Simulation summary

Compound  Symmetry  Case  Functional  Remark  Result
Ru2PtNi  P3m1  -1.5% biaxial strain in the (0001) plane  PET-OMAD-S (machine-learned potential)  -  energy relative to the unstrained cell 10.51 meV/atom; mean in-plane stress, positive in tension -8.831 GPa
Zn5Ga  P-6m2, #187  uniaxial strain ε = -1.5% along [1-100]  WC  doubtful  energy relative to the unstrained cell 1.176 meV/atom
AlVSe4  I-4, #82  +2.4% equibiaxial strain in (001)  PBEsol  -  energy relative to the unstrained cell 1.935 meV/atom; mean in-plane stress, positive in tension 0.555 GPa
Ge2BiSb3Te8  Pm, #6  -1% equibiaxial strain in (001)  rev-vdW-DF2  -  energy relative to the unstrained cell 1.417 meV/atom; mean in-plane stress, positive in tension -0.715 GPa
ordered Sn0.1Ge0.6Si0.3  Cm, #8  uniaxial strain ε = +1.2% along [100]  MACE-MPA-0 (machine-learned potential)  -  energy relative to the unstrained cell 1.153 meV/atom; uniaxial stress, positive in tension 1.310 GPa
LiCo6P4  P-6m2, #187  (10-10) in-plane biaxial strain of +4.5%, no out-of-plane cell relaxation  PET-OMAD-S (machine-learned potential)  -  energy relative to the unstrained cell 59.02 meV/atom; mean in-plane stress, positive in tension 17.54 GPa
ZrNb3  Cmmm, #65  +1.2% equibiaxial strain in (001)  ADP (force field)  doubtful: it relaxed to a cell whose proportions differ from the given one's by over 8%  energy relative to the unstrained cell 3.540 meV/atom; mean in-plane stress, positive in tension 2.457 GPa
SnSi2Ge3  I-4m2  -1.5% biaxial strain in the (001) plane  GFN1-xTB (tight binding)  -  energy relative to the unstrained cell 3.484 meV/atom; mean in-plane stress, positive in tension -1.539 GPa
zinc-blende GaAs  -  -1.5% equibiaxial strain in (001)  GFN1-xTB (tight binding)  -  energy relative to the unstrained cell 2.905 meV/atom; mean in-plane stress, positive in tension -1.324 GPa
HfTiCu2Ge2  I4mm, #107  +3.6% equibiaxial strain in (110)  PBEsol  doubtful  energy relative to the unstrained cell 38.81 meV/atom
SnC  P6_3mc, #186  strained +1.5% in shear between [1-100] and [11-20]  PET-OMat-S (machine-learned potential)  -  energy relative to the unstrained cell 1.035 meV/atom; shear stress 1.335 GPa
B20 CoSi  -  -4.5% equibiaxial strain in (001)  GFN1-xTB (tight binding)  -  energy relative to the unstrained cell 56.66 meV/atom; mean in-plane stress, positive in tension -18.43 GPa
InGaO3  R3c, #161  +1.6% equibiaxial strain in (11-20)  LDA  -  energy relative to the unstrained cell 4.921 meV/atom; mean in-plane stress, positive in tension 4.408 GPa
ScAlO3  C2/m, #12  (001) in-plane biaxial strain of -2.25%, no out-of-plane cell relaxation  rigid-ion Morse (force field)  -  energy relative to the unstrained cell 17.06 meV/atom; mean in-plane stress, positive in tension -12.37 GPa
KLaTi2O6  P4/mmm, #123  uniaxial strain ε = +3% along [100]  LDA  -  energy relative to the unstrained cell 8.815 meV/atom; uniaxial stress, positive in tension 8.180 GPa
cuprite Cu2O  -  uniaxial strain ε = +1.5% along [111]  PBEsol  -  energy relative to the unstrained cell 0.025 meV/atom; uniaxial stress, positive in tension 0.096 GPa